First-principles data

- splitting of surface-bound Si3H8 into adsorbed SiH3SiHSiH3 and one hydrogen adatom on the silicon-terminated (10-12) face of NbSi2 precovered with 6.5 bromine atoms per square nanometer, in-plane cell area 1.53 nm²: r2SCAN+rVV10//rev-vdW-DF2 (remark: the same calculation in rev-vdW-DF2 missed its lab check on clean surfaces' barriers; the surface itself rearranges; the layer rearranges into a higher form than its reference, and a lower one may exist; an adsorbed state may be short-lived; the barrier may be far too high, as the top wasn't joined to the reactant; getting through the layer probably has a higher barrier; no saddle, as the path falls straight to the products) E_max(proposed path) − E(separately adsorbed products) 1.05 eV
- Si2H6(ads) → SiH3SiH2(ads) + H(ads) on Si-terminated CoSi2(111), PF3-precovered at 1.8 nm⁻², in-plane cell area 1.12 nm²: RPBE//rev-vdW-DF2 (remark: an adsorbed state may be short-lived; the barrier may be far too high, as the top wasn't joined to the reactant; no saddle, as the path falls straight to the products) E_max(proposed path) − E(separately adsorbed products) 1.17 eV
- O3* dissociation to O2* + O* on Cl/Ru(0001) with 5.9 Cl atoms/nm², in-plane cell area 1.02 nm²: r2SCAN+rVV10//rev-vdW-DF2 (remark: the same calculation in rev-vdW-DF2 missed its lab check on clean surfaces' barriers; no saddle, as the path falls straight to the products; the top lies below the separated reactants or products) E_max(proposed path) − E(separately adsorbed products) 3.01 eV, maximum energy along the proposed reaction path, relative to the gas-phase reactant -3.15 eV